rev-vdW-DF2 predicts that the splitting of adsorbed C2 into 2 adsorbed carbon atoms on the (10-15) surface of ruthenium (remark: this method missed its lab check) has an activation energy from the adsorbed reactant of 1.76 eV. optB88-vdW//rev-vdW-DF2 predicts that the decomposition of chemisorbed or physisorbed CO<sub>2</sub> to surface-bound CO and O on N/Ti-terminated TiN(100) (remark: the same calculation in rev-vdW-DF2 missed its lab check) has an activation energy from the adsorbed reactant of 0.47 eV and an E<sub>TS</sub> relative to the gas-phase reactant of -0.44 eV. rev-vdW-DF2 predicts that the elementary step AlH<sub>3</sub>Cl* + * → AlH<sub>2</sub>Cl* + H* on Mo(110) (remark: this method missed its lab check; a bond is so stretched that an adsorbate may be little more than its pieces; the program warned about an electronic state; the barrier may be too low, as DFT didn't follow the whole path) has an activation energy from the adsorbed reactant of 0.41 eV. rev-vdW-DF2 gives the reaction chd* → cyclo[CH2CHCHCHCHCH]* + H* on Si-terminated Mo5Si3(110) (chd: 1,3-cyclohexadiene) (remark: this method missed its lab check; the barrier may be too low, as DFT didn't follow the whole path) an activation energy from the adsorbed reactant of 1.01 eV and an E<sub>TS</sub> relative to the gas-phase reactant of -0.83 eV. optB88-vdW//rev-vdW-DF2 gives the reaction cyclo[CCCH2CHCHCCH2CH]* → cyclo[CCCH2CHCHCCHCH]* + H* on Rh(111) (remark: the same calculation in rev-vdW-DF2 missed its lab check) an activation energy from the adsorbed reactant of 0.66 eV. RPBE//rev-vdW-DF2 gives the fragmentation of surface-bound SiI<sub>2</sub>CH<sub>3</sub> into surface-bound CH<sub>3</sub> and SiI<sub>2</sub> on the Si-terminated (021) plane of C49-type TiSi<sub>2</sub> (a shortest, b longest) (remark: further bonds break past the saddle) an activation energy from the adsorbed reactant of 1.80 eV. r²SCAN+rVV10//rev-vdW-DF2 predicts that cleavage of bromine from surface-bound SiBrI, with SiI and Br both staying adsorbed, on NbSi<sub>2</sub>(10-12) terminated by silicon (remark: the same calculation in rev-vdW-DF2 missed its lab check) has an activation energy from the adsorbed reactant of 0.18 eV. r²SCAN+rVV10//rev-vdW-DF2 gives the reaction iPr-dad* → CH3CH(CH3)NCHCNCH(CH3)CH3* + H* on Si-terminated CoSi2(111) (iPr-dad: 1,4-diisopropyl-1,4-diazabutadiene) (remark: the same calculation in rev-vdW-DF2 missed its lab check; the barrier may be too low, as DFT didn't follow the whole path) an activation energy from the adsorbed reactant of 0.65 eV and an E<sub>TS</sub> relative to the gas-phase reactant of -2.41 eV. RPBE//rev-vdW-DF2 gives the reaction MoH2Cp2* → MoH2(Cp)* + (Cp)* on Mo/N-terminated β-Mo2N(001) (remark: it probably has a faster way to split) an activation energy from the adsorbed reactant of 0.01 eV and an E<sub>TS</sub> relative to the gas-phase reactant of -1.31 eV. rev-vdW-DF2 predicts that CH<sub>3</sub>NC(CH<sub>2</sub>)NCH<sub>3</sub>_ad → CH<sub>3</sub>NC(CH<sub>2</sub>)NCH<sub>2</sub>_ad + H_ad on RhSi(011) (MnP-type, Si-terminated, axes b < a < c) (remark: this method missed its lab check) has an activation energy from the adsorbed reactant of 0.97 eV. RPBE//rev-vdW-DF2 gives the reaction Al(CH3CH(CH2)CH3)3* → Al(CH3CH(CH2)CH3)2* + CH3CH(CH2)CH3* on Al/Ni-terminated NiAl(110) precovered with 3.0 (Cp) per nm² (1.64 nm² cell) (remark: it may split as it lands; the barrier may be too high, as the path starts above the reactants' lowest state; the saddle has no imaginary mode on a rigid slab; the reactant is unbound in this method, so this means little) an activation energy from the adsorbed reactant of 3.02 eV. rev-vdW-DF2 gives the reaction Ir(acac)(CO)* → Ir(acac)* + CO* on Si-terminated IrSi(011) (axes b < a < c) (acac: acetylacetonate) (remark: this method missed its lab check; the barrier may be far too high, as the path may not begin at the reactant's lowest pose) an activation energy from the adsorbed reactant of 1.94 eV. optB88-vdW//rev-vdW-DF2 predicts that the reaction Ir(hfac)(CO)* → Ir(hfac)* + CO* on Ir(111) (hfac: hexafluoroacetylacetonate) (remark: the same calculation in rev-vdW-DF2 missed its lab check) has an activation energy from the adsorbed reactant of 0.43 eV. rev-vdW-DF2 gives the reaction CHNH* → HCN* + H* on Al-terminated Al3Ti(110) (remark: this method missed its lab check) an activation energy from the adsorbed reactant of 1.03 eV. r²SCAN+rVV10//rev-vdW-DF2 gives the reaction cyclo[CH(SiCl2)CHCHCHCH]* → (Cp)* + SiCl2* on Si-terminated PtSi(011) (axes b < a < c) (remark: the same calculation in rev-vdW-DF2 missed its lab check) an activation energy from the adsorbed reactant of 1.58 eV. RPBE//rev-vdW-DF2 gives the reaction CH2CC* → CH2C* + C* on Ru/Si-terminated CsCl-type RuSi(110) an activation energy from the adsorbed reactant of 1.86 eV. optB88-vdW//rev-vdW-DF2 gives the elementary step CH<sub>3</sub>CH* → CH<sub>3</sub>* + CH* on Ni-terminated δ-phase Ni<sub>2</sub>Si(100) (b < a < c setting) (remark: the same calculation in rev-vdW-DF2 missed its lab check) an activation energy from the adsorbed reactant of 1.30 eV. r²SCAN+rVV10//rev-vdW-DF2 gives the decomposition of chemisorbed or physisorbed AlCl₂F to surface-bound AlClF and Cl on Al/Rh-terminated RhAl(110) (remark: the same calculation in rev-vdW-DF2 missed its lab check; the saddle has no imaginary mode on a rigid slab) an activation energy from the adsorbed reactant of 0.10 eV and an E<sub>TS</sub> relative to the gas-phase reactant of -2.20 eV. optB88-vdW//rev-vdW-DF2 gives the decomposition of chemisorbed or physisorbed CH<sub>3</sub>CCHCCH to surface-bound CH<sub>2</sub>CCHCCH and H on Al/Co-terminated CoAl(110) (remark: the same calculation in rev-vdW-DF2 missed its lab check) an activation energy from the adsorbed reactant of 0.86 eV. rev-vdW-DF2 gives the decomposition of chemisorbed or physisorbed CH<sub>3</sub>CH(CH<sub>3</sub>)NCHCHNC(CH<sub>3</sub>)CH<sub>3</sub> to surface-bound CH<sub>3</sub>CH(CH<sub>3</sub>)NCHCHNC(CH<sub>2</sub>)CH<sub>3</sub> and H on Ni/Si-terminated NiSi(111) (remark: this method missed its lab check; the surface itself rearranges) an activation energy from the adsorbed reactant of 0.88 eV. r²SCAN+rVV10//rev-vdW-DF2 predicts that splitting of chemisorbed HN(CH<sub>3</sub>)<sub>2</sub> into adsorbed N(CH<sub>3</sub>)<sub>2</sub> and a hydrogen adatom on Si-terminated MoSi<sub>2</sub>(112) with the tetragonal structure (remark: the same calculation in rev-vdW-DF2 missed its lab check) has an activation energy from the adsorbed reactant of 1.09 eV and an E<sub>TS</sub> relative to the gas-phase reactant of -0.48 eV. rev-vdW-DF2 gives the reaction cyclo[CH(SiCl)CHCHCHCH]* → (Cp)* + SiCl* on Si-terminated ZrSi2(021) (axes c < a < b) (remark: this method missed its lab check) an activation energy from the adsorbed reactant of 0.28 eV. r²SCAN+rVV10//rev-vdW-DF2 gives the elementary step NH<sub>2</sub>* + * → NH* + H* on W(110) (remark: the same calculation in rev-vdW-DF2 missed its lab check) an activation energy from the adsorbed reactant of 0.51 eV. RPBE//rev-vdW-DF2 predicts that the elementary step *HCN → *CN + *H over Sc/Si-terminated ScSi(010) (lattice parameters ordered c < a < b) (remark: the program warned about an electronic state) has an activation energy from the adsorbed reactant of 0.58 eV and an E<sub>TS</sub> relative to the gas-phase reactant of -0.70 eV.